First-principles data

At the r2SCANh level, Bi8Ga14TiRuO36 (P2) shows a computed electronic band gap E_g with SOC included of 1.61 eV, a volumetric mass density of 7.20 g/cm³ and an E_hull (compound itself excluded from the hull) of 20 meV atom⁻¹.

At the r²SCAN level, Be2SiC2 (Pmm2) shows a bulk elastic modulus of 214 GPa.